{"compound": "MgHg2Se2S", "space_group": "P1", "method": "LDA", "energy relative to the composition-weighted average of MgHg2S3 and MgHg2Se3 in their Cm forms [meV atom⁻¹]": 0.420}